According to r²SCAN+rVV10, a substrate-free Hf0.5Zr0.5O2 film 3 cation layers thick, cut parallel to the (101) plane of the tetragonal P42/nmc crystal (3.6 × 3.6 × 5.2 Å cell setting, Hf/Zr ordered in alternate layers, 4 O removed per 45 Å² of each surface and 2 F added per atom removed) (remark: not checked against measurements; the bare film is only metastable; it may have no barrier to the lower form; only metastable) has a ΔE per O → 2 F exchange vs. the bare slab (HF in, H2O out, negative if favorable) of -1.547 eV and an ionisation energy minus that of the adsorbate-free film (taken from the bulk valence band edge, mean of both sides) of 2.78 eV.
According to one-shot HSE06 on r²SCAN+rVV10 orbitals and geometries, a free-standing (112) film of 8 cation layers cut from tetragonal (P42/nmc) ZrO2 (indexed on a 3.6 × 3.6 × 5.2 Å cell, with 1 HF taken up on each face per 37 Å² cell) (remark: not checked against measurements; the bare film is only metastable; it may have no barrier to the lower form; only metastable) has a ΔE_ads per HF vs. the bare slab (exothermic if negative) of -2.705 eV.
At the PBEsol on r²SCAN+rVV10 geometries level, a free-standing (101) slab of polar orthorhombic (Pca21) HfO2 with 8 cation layers (polar c axis, coverage of 1 NH3 per 36 Å² on each face) (remark: not checked against measurements; includes the effect of the field from its faces' net charge; the bare film is only metastable; it may have no barrier to the lower form; only metastable) shows a ΔE_ads per NH3 vs. the bare slab (exothermic if negative) of -1.676 eV.